{"formula": "YTi3N4", "sg": "P63/mmc", "xc": "PET-OMAD-S (machine-learned potential)", "lowest optical phonon at the zone centre (negative if imaginary) [cm⁻¹]": 84.08}
{"formula": "gamma titanium aluminide", "case": "uniaxial ε_[110] = +2.25%, ε⊥ = 0", "xc": "MACE-MPA-0 (machine-learned potential)", "lowest optical phonon at the zone centre (negative if imaginary) [cm⁻¹]": 214.1}